{"formula": "double perovskite Ba2CaTeO6", "case": "V_Te", "xc": "r2SCAN with HSE06 band edges", "remark": "further charges may be stable", "full width at half maximum of the emission band at 300 K for electron capture at charge -1 [eV]": 0.57}
{"formula": "wurtzite ZnS", "sg": "P63mc", "case": "Zn on S's site", "xc": "r2SCAN with HSE06 band edges", "PL FWHM (300 K, hole capture, initial charge +1) [eV]": 0.41}
{"formula": "low quartz (silica)", "case": "As_O", "xc": "r2SCAN with HSE06 band edges", "remark": "further charges may be stable", "PL FWHM (300 K, hole capture, initial charge -1) [eV]": 0.71}
{"formula": "Rb2Mg5As4", "sg": "Cmcm, no. 63", "case": "Cu_Mg, site 8g at 0.14 0.37 0.25", "xc": "r2SCAN+rVV10 with HSE06 band edges", "remark": "further charges may be stable", "full width at half maximum of the emission band at 300 K for electron capture at charge 0 [eV]": 0.27}